Calculated properties

ωB97X-D3(BJ) run on gaseous AsHF2⁺, doublet, cation of: difluoroarsine finished: As–H interatomic distance = 1.538 Å, As(center)–F(ligand) distance = 1.662 Å, F-As-F bond angle = 104 °, F–As–H angle = 107 °
ωB97X-D3(BJ) run on gaseous AsH(vinyl), name: hydrido(vinyl)arsenic finished: As(center)–H(ligand) distance = 1.521 Å, As(center)–C(ligand) distance = 1.903 Å, C–As–H angle = 95 °
ωB97X-D3(BJ) run on gaseous AsH2(OEt)⁻, doublet, anion of: ethoxyarsine (remark: the ion is at best metastable) finished: As(center)–H(ligand) distance = 1.526 Å, As–O interatomic distance = 2.257 Å, H-As-H bond angle = 93 °, H–As–O angle = 85 °
ωB97X-D3(BJ) run on gaseous AsH(NH2)⁻, singlet, anion of: amidohydridoarsenic finished: As(center)–H(ligand) distance = 1.552 Å, As–N interatomic distance = 1.937 Å, H–As–N angle = 98 °
PBE0-D3(BJ) run on gaseous AsH2Me finished: interatomic distance between the central arsenic atom and the hydrogen atom of the ligand = 1.521 Å, interatomic distance between the central arsenic atom and the carbon atom of the ligand = 1.971 Å, IAO partial charge of the central As atom = 0.21 e, q(As) of the central atom from Bader analysis = 0.83 e
ωB97X-D3(BJ) run on gaseous AsH2Et, name: ethylarsine finished: As(center)–H(ligand) distance = 1.520 Å, As(center)–C(ligand) distance = 1.968 Å, C–As–H angle = 96 °, H-As-H bond angle = 92 °
ωB97X-D3(BJ) run on gaseous AsH(NHMe)2⁺, doublet, cation of: bis(methylamino)arsine finished: As(center)–H(ligand) distance = 1.518 Å, shortest center-to-ligand As-N distance = 1.775 Å, longest center-to-ligand As–N distance = 1.844 Å, smallest ∠(H–As–N) = 95 °, widest H–As–N angle = 105 °, N-As-N bond angle = 102 °
ωB97X-D3(BJ) run on gaseous AsH(OMe)⁻, singlet, anion of: hydrido(methoxo)arsenic finished: As(center)–H(ligand) distance = 1.547 Å, As–O interatomic distance = 1.876 Å, H–As–O angle = 95 °
ωB97X-D3(BJ) run on gaseous AsH2Ph⁺, doublet, cation of: phenylarsine finished: As(center)–H(ligand) distance = 1.499 Å, As(center)–C(ligand) distance = 1.855 Å, C–As–H angle = 109 °, H-As-H bond angle = 108 °
ωB97X-D3(BJ) run on gaseous AsH2Ph, name: phenylarsine finished: As(center)–H(ligand) distance = 1.520 Å, As(center)–C(ligand) distance = 1.950 Å, C–As–H angle = 96 °, H-As-H bond angle = 92 °
ωB97X-D3(BJ) run on gaseous AsH2(NEt2)⁻, doublet, anion of: (diethylamino)arsine (remark: the ion is at best metastable) finished: As(center)–H(ligand) distance = 1.524 Å, As–N interatomic distance = 2.583 Å, H-As-H bond angle = 93 °, smallest ∠(H–As–N) = 86 °, widest H–As–N angle = 89 °
ωB97X-D3(BJ) run on gaseous AsHPh⁻, singlet, anion of: hydrido(phenyl)arsenic finished: As(center)–H(ligand) distance = 1.533 Å, As(center)–C(ligand) distance = 1.927 Å, C–As–H angle = 94 °
ωB97X-D3(BJ) run on gaseous AsH2(SMe)⁺, doublet, cation of: (methanethiolato)arsine finished: As(center)–H(ligand) distance = 1.509 Å, As–S interatomic distance = 2.169 Å, H-As-H bond angle = 102 °, smallest ∠(H–As–S) = 98 °, widest H–As–S angle = 101 °
ωB97X-D3(BJ) run on gaseous AsH3, name: arsine finished: As(center)–H(ligand) distance = 1.516 Å, H-As-H bond angle = 93 °
ωB97X-D3(BJ) run on gaseous AsH2(OtBu), name: (tert-butoxy)arsine finished: As(center)–H(ligand) distance = 1.531 Å, As–O interatomic distance = 1.779 Å, H-As-H bond angle = 91 °, H–As–O angle = 100 °
ωB97X-D3(BJ) run on gaseous AsH2(OtBu)⁻, doublet, anion of: (tert-butoxy)arsine (remark: the ion is at best metastable) finished: As(center)–H(ligand) distance = 1.519 Å, As–O interatomic distance = 2.392 Å, H-As-H bond angle = 94 °, smallest ∠(H–As–O) = 79 °, widest H–As–O angle = 87 °